Simulation summary

Calculations on Zn2SnSiAs4 (101) (I-42m) (outermost layer a half layer of Sn, subsurface As, from the bulk band edges) with DFT-r2SCAN yield an electron affinity χ of 4.3 eV.
Calculations on rhombohedral CuScO2 (11-20) (outermost layer CuScO2, subsurface CuScO2, from the bulk band edges) with DFT-r2SCAN yield an electron affinity χ of 1.7 eV.
Calculations on Sr8RhSi2O14 (20-1) (C2) (outermost layer O, subsurface SiO, from the bulk band edges) with DFT-HSE06 yield an electron affinity χ of 3.6 eV.
With DFT-r2SCAN, we obtain for NaEuAsS4 (110) (Ama2) (outermost layer S, subsurface S and S, from the bulk band edges) an electron affinity χ of 4.4 eV.
With r2SCAN+rVV10, we obtain for Gd3CI3 (100) (P2_1/m) (outermost layer 2 I, subsurface Gd, from the bulk band edges) an electron affinity χ of 3.1 eV.
With DFT-HSE06, we obtain for the (11-1) surface of Cd2Si2AsP3 (C2) (ending in P over Si, from the bulk band edges) an electron affinity χ of 3.8 eV.
Calculations on the (001) facet of laurionite (Pb(OH)Cl) (outermost layer Cl, subsurface H, from the bulk band edges) with DFT-r2SCAN yield an electron affinity χ of 2.5 eV.
Calculations on Ag5(PO4)Se (101) (P4/nmm) (outermost layer 2 O, subsurface O, from the bulk band edges) with DFT-r2SCAN yield an electron affinity χ of 5.0 eV.